First-principles data

Calculations on the aqueous oxidation of the Si-H bond of Si-H on the dimer of a nine-atom cage cut from Si(100) and capped with H (a cluster model of silicon) by H2O2 (3 further explicit waters, etchant at 1 mol/L, multistep oxidation) with PBE0-D3(BJ)/SMD//B3LYP-D4 (remark: this method missed its lab check) yield an effective activation Gibbs energy at 25 °C (maximum rise above the lowest preceding minimum, reactants included) of 126.0 kJ mol⁻¹ and a log10 of the pseudo-first-order Eyring rate constant per bond in s⁻¹ at 25 °C and 1 mol/L etchant of -9.3. Calculations on the aqueous cleavage of the Si-O bond of Si(OH)2(O⁻)-OSiH3 (a cluster model of SiO2 in an alkali) by OH⁻ (3 further explicit waters, etchant at 1 mol/L, associative path) with B3LYP-D4/C-PCM (remark: this method missed its lab check; continuum solvation is poor at so high a charge) yield a Gibbs energy change at 25 °C on going from the structure at the foot of the ωB97M-V barrier to the one at its top of 68.0 kJ mol⁻¹. With HSE06, we obtain for substitutional B on the Ga site next to a vacant Ga site in wurtzite GaN (charge 0, spin 3/2, about C1 symmetry, nucleus: N with 3 Ga at 1.92 to 1.94 Å, 3.91 Å from the atom with the most spin) a ¹⁴N principal hyperfine coupling constant (smallest in magnitude) of -0.31 MHz, a nitrogen-14 hyperfine interaction tensor eigenvalue with the middle absolute value of -0.36 MHz, a ¹⁴N HFC tensor principal value of greatest magnitude of 36.6 MHz and a core polarisation term of the ¹⁴N isotropic HFCC of -12.6 MHz. With ωB97M-V/SMD//B3LYP-D4, we obtain for the aqueous cleavage of the Si-F bond of Si(OSiH3)3-F (a cluster model of fluorinated SiO2) by OH⁻ (3 further explicit waters, etchant at 1 mol/L, associative path) (remark: this method missed its lab check; no saddle was found, so a constrained structure stands in for it) a Gibbs energy of activation Δ‡G for TS1 measured from the isolated reactants (formation of the Si-O bond, 25 °C) of 42.8 kJ mol⁻¹. With HSE06-D3(BJ)//r2SCAN+rVV10, we obtain for the reaction N-H* + Mo(NMe2)4 → N-Mo(NMe2)3* + HNMe2 (Mo(NMe2)4 = tetrakis(dimethylamido)molybdenum) on β-Si3N4(0001) with 6.0 OH and 6.0 NH per nm² (1.50 nm² cell) (remark: r2SCAN+rVV10 missed its lab check on barriers; a higher saddle may lie on the way; an unconfirmed saddle; its electronic state is in doubt; the slab has a lower form) an E_a from the adsorbed state of 1.27 eV and a transition-state level, with the zero of energy at the separated reactants of 0.32 eV. With CCSD(T)//ωB97X-D3(BJ), we obtain for the gas-phase oxidative addition IrH(CO)3 + SiH2Cl2 → IrH2(SiHCl2)(CO)3 (remark: the same calculation in ωB97M-V missed its lab check on transition metals' reaction enthalpies) a ΔH_rxn at 298 K of -135.9 kJ mol⁻¹. Calculations on dicobalt hexacarbonyl tert-butylacetylene adsorbed on bare α-Al2O3(0001) (coverage 0.73 per nm², intact) with r2SCAN+rVV10 (remark: a bond of the surface opens) yield a deformation energy of the surface of 2.88 eV, a distortion energy of the adsorbate, E_dist,ads of 1.85 eV, an interaction term of the adsorption energy, with adsorbate and surface in their deformed geometries of -6.91 eV and a change in nonlocal dispersion energy on adsorption of -0.84 eV. Calculations on a surface Hf atom (bonded to 6 O, and to O of the adsorbate; 3.3 Å below the adsorbate-free surface's top heavy atom) beside intact adsorbed benzaldehyde on amorphous HfO2 with 6.7 OH per nm² (coverage 0.84 per nm²) with HSE06 ΔSCF on r2SCAN+rVV10 geometries (remark: its lab check passed, but had no case like this; one small patch, and a learned potential made the glass; its calibration, in a metal, may not carry over; less sure for a transition metal in a compound) yield a Hf 4f7/2 core-level binding energy (CLBE, from the surface's pre-adsorption vacuum level, aligned to one measured peak) of 20.79 eV. Calculations on the band of the antisymmetric B-H stretch of BH3 bonded to Si (2 modes per cell) at the reacting site after the step B2H6(g) → BH3* + BH3(g) (at an adatom and the nearest rest atom (bare Si and bare Si)) on clean Si(111)-2×2 with adatoms (1.5 nm² cell) with rev-vdW-DF2 (remark: the product may have lower forms) yield a bond length averaged over the stretching bonds of 1.224 Å. Calculations on the reaction HCHO* → CH2* + O* on Si-terminated CoSi2(111) with r2SCAN+rVV10//rev-vdW-DF2 (remark: the same calculation in rev-vdW-DF2 missed its lab check) yield an activation energy from the adsorbed reactant of 0.54 eV and an E_a,app (from the gas-phase reactant) of -0.95 eV. With r2SCAN, we obtain for an O atom (bonded to 2 In, 1 Ga and 1 Zn; 3.40 Å from the defect) at an O vacancy holding one H (charge -1; as H on metal; the missing O was bonded to 1 In, 1 Ga and 1 Zn; nearest metals Ga at 2.1 Å, Zn at 2.3 Å, Zn at 3.1 Å, In at 3.4 Å and Zn at 3.5 Å) in amorphous InGaZnO_x (In/Ga/Zn molar ratio 1/3/6) (remark: such values missed their lab check; a learned potential made the glass; it may ionize in a larger cell; metals trap two of the electrons, and in HSE06 such forms are almost never as stable as charge +1) a C_Q(¹⁷O) of 4.13 MHz and an EFG asymmetry parameter η of 0.42. Calculations on amorphous Ru46W28N26 with one added Ru atom (relaxed from the largest voids, mean over sites) with PBEsol on r2SCAN geometries (remark: the same calculation in r2SCAN missed its lab check; a learned potential made the glass; some hops end in hardly any well; the glass settled further at some sites; single hops understate the barrier to diffusion) yield a lowest hopping barrier (single jump) of 1.18 eV and a saddle-point energy of the lowest-barrier hop relative to bulk Ru of 1.85 eV. With r2SCAN-D4/SMD//B3LYP-D4 with 12 explicit outer waters, we obtain for the aqueous half-reaction [Cr(OH)(H2O)5]²⁺ + H⁺ + e⁻ ⇌ [Cr(H2O)6]²⁺ (remark: the method's mean absolute error on like measurements is 0.30 V) an E°_red (vs. SHE) of -0.88 V. Calculations on CH3C(C)NCCHN(ads) → CH3C(C)NC(ads) + HCN(ads) on mixed-terminated (Al/Co) CoAl(110) with harmonic transition-state theory on RPBE//rev-vdW-DF2 (remark: the program warned about an electronic state) yield a 300 °C reverse rate constant per site at unit coverages, log10(k/s⁻¹) of -2.1. Calculations on the gas-phase reaction LaCp2I → LaCp2 + I with a collision-limit estimate on CCSD(T)//PBE0-D3(BJ) (remark: not checked against measurements; a large T1 diagnostic) yield a log10(k∞,max/s⁻¹) at 200 °C of -29.0, a log10(k∞,max/s⁻¹) at 300 °C of -21.2 and a log10(k∞,max/s⁻¹) at 400 °C of -15.7. Calculations on the O atom (of those within 4 Å) whose 1s level changes most at an O vacancy holding one H (charge -1; with two electrons trapped on metals) in amorphous InGaZnO4 of low density (5.53 g/cm³) with HSE06 on r2SCAN geometries (remark: such values missed their lab check; a learned potential made the glass; some sites may ionize in a larger cell; some sites aren't minima in HSE06; some sites include a lasting rearrangement of the glass; most sites are probably less stable than at charge +1) yield a mean magnitude of the ¹⁷O quadrupolar coupling constant C_Q over 24 sites of 4.20 MHz, a lowest absolute value of C_Q(¹⁷O) across 24 sites of 1.80 MHz, an unsigned ¹⁷O QCC (C_Q), max. over 24 sites of 6.22 MHz, a ¹⁷O C_Q magnitude std. dev. (1σ, 24 sites) of 1.49 MHz, a site-averaged magnitude of C_Q for ¹⁷O coordinated to 2 In and 1 Ga (3 sites) of 5.07 MHz and a size of the quadrupole coupling C_Q of ¹⁷O (mean over the 6 sites where it's bonded to 1 In, 1 Ga and 1 Zn) of 4.92 MHz.